| crystal | symmetry | method | computed band gap [eV] | measured |
|---|---|---|---|---|
| Zn2BeSi3As6 | C2 | r²SCAN | 1.41 | - |
| Pb5O6 | R3c | HSE06 | 2.68 | - |
| CdCu2Ge3S8 | R-3m | r²SCAN | 0.41 | - |
| W7MnO24 | P-1 | r²SCAN+U | 0.99 | - |
| GaInO3 | Pna2_1 | G0W0 with spin-orbit coupling | 3.79 | GaInO3 (β-Ga2O3 type, C2/m): band gap = 3.3 eV (approximate) |
| ReW5KAsTe7 | P1 | r²SCAN | 0.00 | - |
| RhCuP2O7 | P2_1 | HSE06 | 2.08 | - |
| NiAs-type BaO | P63/mmc | HSE06 | 3.81 | BaO (Fm-3m): band gap = 4.2 eV (single crystal) |
| HgY26La4N30 | Pmmm | r²SCAN | 0.00 | - |
| Sr2BaGe3O9 | P-1 | DD-r²SCANH with spin-orbit coupling | 6.83 | - |
| Na7O2(PO4) | P213 | PBEsol | 2.06 | - |
| NbBa2N3 | C2/c | HSE06 | 2.95 | - |
| HfGeSe3 | R-3 | DD-RSH-CAM with spin-orbit coupling | 0.87 | - |
| Ba8B12S7 | P4/mmm | HSE06 | 0.83 | - |
| monazite-type lanthanum arsenate | - | HSE06 | 6.35 | - |
| Li4CdGe2Te3S4 | C2 | HSE06 | 2.82 | - |
| LiSr7Bi3Te3 | R3 | HSE06 | 1.73 | - |
| Au5Ag6Pt19B4 | Cm | r²SCAN | 0.00 | - |
| Co2TlO4 | P2_1/m | r²SCAN | 0.00 | - |
| barium zirconium selenide | Pnma | HSE06 | 0.97 | - |
| NiRaC2 | P4_122 | HSE06 | 0.60 | - |
| Nb16CuBa7O48 | P1 | r²SCANh | 3.13 | - |
| Li3Y7Ge2S8 | P1 | HSE06 | 0.68 | - |
| Sr5CaSi2O10 | P21 | HSE06 | 5.58 | - |
| AlNi7Zn7LiO16 | R3m | r²SCAN+U | 2.53 | - |
| Cd7Mg16Bi2Te23 | P1 | HSEsol | 1.43 | - |
| Sc5TlO8 | C2/m | HSE06 | 3.29 | - |
| Hf3NiCa4O12 | P-1 | HSE06 | 2.30 | - |
| Cs3KLi2P2O8 | P1 | r²SCAN | 5.62 | - |
| SiSF2 | Amm2 | HSE06 | 5.32 | - |
| NiFe2O4 | P4122 | HSE06 | 2.95 | - |
| iron diselenide | P2_1/c | r²SCAN+rVV10 | 0.82 | FeSe2 (orthorhombic, Pnnm): band gap = 1.0 eV |